Calculated properties

- SiHI₂ adsorbate on the Si-terminated (011) surface of IrSi (axis setting b < a < c) precovered with 5.1 F atoms per nm², cell cross-section 1.57 nm^2: RPBE//rev-vdW-DF2 (remark: the same calculation in rev-vdW-DF2 missed its lab check on clean surfaces; an adsorbed state may be short-lived) adsorption energy relative to that on the clean surface (positive = destabilized) 0.70 eV
- α-Al2O3 (R-3c), Cl on O's site next to Si on Al's site, charge -1, spin 1/2, about C1 symmetry, nucleus: O with 3 Al at 1.83 to 1.94 Å and 1 Si at 1.84 Å, 1.84 Å from the atom with the most spin: PBEsol on HSE06 geometries isotropic hyperfine parameter a for ¹⁷O -49.1 MHz, axial component of the ¹⁷O hyperfine tensor, (A∥ − A_iso)/2 -8.56 MHz, quadrupolar coupling constant χ of oxygen-17 -1.69 MHz, atomic spin population (Voronoi partitioning) 0.063 electrons
- O on N's site with added H near the interface of Si3N4 on the polar faces of GaN, 6.0 Å deep in GaN, interface 2, N-face (0001̄) GaN/Si₃N₄: hybrid DFT (HSE06) (remark: one site in one model; this method missed its lab check) a_iso (69Ga, atom with the most spin, q = +1) 1873.8 MHz
- non-crystalline In-Ga oxide of metal composition In:Ga = 1:5, O atom (bonded to 3 Ga; 3.86 Å from the defect) at interstitial H (charge +1; as a hydroxyl; nearest metals Ga at 2.5 Å, In at 2.6 Å, Ga at 2.6 Å, Ga at 2.7 Å and In at 2.8 Å): HSE06 on r2SCAN geometries (remark: such values missed their lab check; a learned potential made the glass) ¹⁷O NMR quadrupolar coupling parameter C_Q 6.21 MHz